Q: What does LAK + Landauer transport give for interstitial O at the (111) twin boundary in MnP-type NiSi (0.88 solute atoms per nm²) (remark: the same calculation in r2SCAN missed its lab check on pure metals' clean boundaries; may not be converged)?
A: The solute-induced increase in specific grain boundary resistance is 0.020 fΩ m², the specific resistance (resistance × area) is 1.65 fΩ m², the mean electron reflection probability is 50.0 % and the Landauer G/A is 0.3035 ×10¹⁵ S/m².

Q: What does r2SCAN with HSE06 band edges give for nickel at an interstitial site (Niᵢ) in ZnO (Δμ_i = 0 for all elements, relative to the elemental phases) (remark: a lower state may be missing; not checked against measurements)?
A: The defect formation enthalpy with the Fermi energy at midgap is 1.34 eV and the preferred defect charge q with the electron chemical potential at mid-gap is 2 e.

Task: estimate the ωB97X-D3(BJ) result for gaseous Ir(CO)2(NO)⁺ (doublet, cation of: dicarbonyl(nitrosyl)iridium).
Answer: net atomic charge of iridium in the Hirshfeld scheme 0.31 e, minimum Hirshfeld charge on a single CO ligand 0.19 e, most positive Hirshfeld charge on a single CO ligand 0.24 e, Hirshfeld charge on the nitrosyl ligand 0.26 e, Hirshfeld N_α − N_β for the Ir atom 0.16 and min. Hirshfeld spin pop., single carbonyl ligand 0.01

Task: estimate the ωB97M-V//ωB97X-D3(BJ) result for gaseous SiH3(OAc) (name: (acetato)silane) (remark: not checked against measurements; the ion is at best metastable).
Answer: adiabatic electron affinity (AEA) -0.56 eV and VDE of the anion 1.38 eV

Q: What does CCSD(T)//ωB97X-D3(BJ) give for Cl-atom loss on electron ionization of gaseous SiCl₂(PH₃) (products: SiCl(PH₃)⁺ + Cl + 2 e⁻) (remark: not checked against measurements)?
A: The thermochemical threshold E_th(0 K) is 10.69 eV.

Task: estimate the optB88-vdW//rev-vdW-DF2 result for TiBr₂(a) → TiBr(a) + Br(a) on the Al-terminated (110) face of Al₃Ti (remark: this method puts whole depositions too far uphill; the program warned about an electronic state).
Answer: ΔE_r (each adsorbed species calculated separately) 0.59 eV

Q: What does r2SCAN+rVV10 give for a shorted capacitor of polar (Pca21) Hf0.5Zr0.5O2 (001) between Mo(110) electrodes (8 cation planes thick, ordered alloy, bcc Mo strained to fit the film, abrupt single-domain model, polarization counted from cubic fluorite, with 1 O added for each outermost cation at its top interface, polarized toward the top interface, planes counted from the interface that the polarization points away from) (remark: not checked against measurements)?
A: The layer-resolved density of states at E_F for cation layer 7 is 0.0031 per eV per cation and the layer-resolved density of states at E_F for cation layer 8 is 0.042 per eV per cation.

Task: estimate the rev-vdW-DF2 result for the reaction CHC(C)NH2* → CC(C)NH2* + H* on Co(0001) (remark: not checked against measurements).
Answer: ΔE_r (each adsorbed species calculated separately) 0.08 eV

Task: estimate the r2SCAN-D4//ωB97X-D3(BJ) result for the gas-phase dissociation Si3Cl8 → Si(SiCl3)Cl2 + SiCl3 (parent molecule: octachlorotrisilane) (remark: not checked against measurements).
Answer: bond strength (BDE, 0 K) 2.92 eV

Task: estimate the transition-state theory on r2SCAN+rVV10 result for the reaction Ru(EtCp)2 → C14H17Ru* + H* (by C-H scission; Ru(EtCp)2 = bis(ethylcyclopentadienyl)ruthenium) at a full inhibitor layer of ethanol (bound by EtOH → C2H5O* + ½ H2; 4.7 per nm²), less one molecule per cell, on clean Cu(111) (surface cell area 1.48 nm², p = 10 Pa) (remark: not checked against measurements; an unconfirmed saddle; the inhibitors move aside, over an unknown barrier; with estimated vibrations).
Answer: Arrhenius E_a of the reaction from the adsorbed state at 250 °C 1.17 eV, log10 of the prefactor of the reaction from the adsorbed state in s⁻¹ at 250 °C 13.9, log10 of the rate constant from the adsorbed state in s⁻¹ at 250 °C 2.6, log10 of the reverse rate constant in s⁻¹ at 250 °C 2.7 and log10 γ (γ = reaction probability per collision) at 250 °C -9.3

Task: estimate the r2SCAN+rVV10 result for a stack of α-In2Se3-type Ga2Se3 (fourfold side up), α-In2Se3-type Ga2Se3 (fourfold side down) and α-In2Se3-type Ga2Se3 (fourfold side down) (bottom to top) in AcBbA BaAcB AbBcA stacking (sites lettered from the bottom, anions in capitals) (remark: not checked against measurements; rough, as the gap is nearly or fully closed).
Answer: interlayer spacing between layers 1 and 2 from the bottom (nearest atomic planes) 3.315 Å and interlayer spacing between layers 2 and 3 from the bottom (nearest atomic planes) 3.254 Å

Task: estimate the RPBE//r2SCAN+rVV10 result for the reaction Zr(hfac)3* + F* → ZrF(hfac)3(g) at the added Zr atom (originally bonded to 6 F) on β-ZrF₄(100) plus one ZrF₄ formula unit (cell area 1.54 nm²) (remark: not checked against measurements; crowded by its periodic images).
Answer: energy cost of releasing the etch product from the surface into the gas phase -1.57 eV

Task: estimate the B2GP-PLYP-D3(BJ)//ωB97X-D3(BJ) result for the gas-phase ion-pair formation e⁻ + PH2(NH2) → PH2⁺ + NH2⁻ + e⁻ (remark: not checked against measurements).
Answer: thermochemical threshold E_th(0 K) 12.28 eV

Q: What does r2SCAN with semicore states give for an O atom (bonded to 1 In, 1 Ga and 1 Zn at 1.83 to 2.13 Å) in amorphous In-Ga-Zn oxide (In:Ga:Zn = 2:3:1) (defect-free, quenched sample 1) (remark: such values missed their lab check; a learned potential made the glass)?
A: The ¹⁷O quadrupolar coupling constant C_Q is 4.05 MHz.

Task: estimate the r2SCAN+rVV10 result for the ligand transfer F* + Si(CH3)3(NMe2) → NMe2* + SiF(CH3)3, which hands NMe2 to a top Zr atom (originally bonded to 6 F) on ZrF₄(100) in the β phase (cell area 1.54 nm²) (remark: not checked against measurements).
Answer: adsorption energy before reaction (negative if bound) -1.75 eV, ΔE_rxn (separated reactants → separated products) -0.39 eV, final-state energy before desorption, relative to the separated reactants -1.21 eV and reaction energy of the product desorption step 0.82 eV

Task: estimate the DFT-r2SCAN result for Re on Ga's site in ZnInGaO4 [R3m] (remark: the spin is unsure).
Answer: unpaired electron count at charge +4 0.0, unpaired electron count at charge +3 1, unpaired electron count at charge +2 2, unpaired electron count at charge +1 3, unpaired electron count at charge 0 4 and local magnetic moment on the Re atom in charge state +3, within its PAW sphere 0.75 μB